{"compound": "BaNi4O8", "space_group": "R-3m", "method": "r2SCAN+U", "electron effective mass for density of states calculations [m0]": 8.6, "effective density of states at the conduction band edge at 300 K [cm^-3]": 6.3e+20, "splitting between the lowest CB and the next like-spin CB [eV]": 0.00, "valence-band hole effective mass [m0]": 4.0, "valence band DOS mass [m0]": 5.9, "hole effective density of states (Nv) at 300 K [cm^-3]": 3.6e+20}
{"compound": "calciborite (calcium metaborate)", "method": "r²SCAN", "electron effective mass for density of states calculations [m0]": 0.63, "effective density of states at the conduction band edge at 300 K [cm^-3]": 1.3e+19, "energy difference between the first and second conduction bands [eV]": 0.48, "valence-band hole effective mass [m0]": 12, "valence band DOS mass [m0]": 16, "hole effective density of states (Nv) at 300 K [cm^-3]": 1.6e+21}